PBEsol ΔSCF on r²SCAN+rVV10 geometries gives a C atom (bonded to 3 H and C; one of 10 alike) of intact adsorbed Sr(C5Me5)2 on α-cristobalite SiO₂(101) surface with 4.9 single silanol groups per nm² (coverage 0.61 per nm²) (remark: not checked against measurements; at best metastable, as a reacted form is lower) a core-level C 1s binding-energy shift (relative to C bonded to 3 H and C in gaseous Sr(C5Me5)2) of -1.06 eV.
r²SCAN ΔSCF on r²SCAN+rVV10 geometries predicts that a C atom (in C2H6Al; bonded to 3 H and Al; C-Al 1.96 Å) of the adsorbed product of the step O-H* + AlMe3 → O-AlMe2* + CH4 on (-111)-oriented monoclinic HfO₂ with a hydroxylated surface holding 2.3 terminal OH, 2.3 bridged OH and 2.3 H₂O per square nanometre (coverage 0.76 per nm²) (remark: not checked against measurements; the product may have lower forms) has a shift in C 1s binding energy from that of C bonded to 3 H and Al in gaseous trimethylaluminum (TMA) of -1.41 eV, an initial-state contribution to the C 1s core-level shift relative to C bonded to 3 H and Al in gas-phase AlMe3 of -0.60 eV and a final-state (screening) contribution to the C 1s core-level shift relative to C bonded to 3 H and Al in gaseous AlMe3 of -0.81 eV.